- Al4PAs3 (#156): LDA transverse speed of sound in a polycrystal 3.514 km/s, elastic Debye temperature 417.1 K
- SnGeSi2O8 (#10): GGA-PBE transverse speed of sound in a polycrystal 5.026 km/s, elastic Debye temperature 783.6 K
- TiMo (#65): GGA-PBEsol transverse speed of sound in a polycrystal 2.430 km/s, elastic Debye temperature 328.9 K
- B3AlN2P2 (#156): GGA-PBEsol transverse speed of sound in a polycrystal 6.528 km/s, elastic Debye temperature 1001 K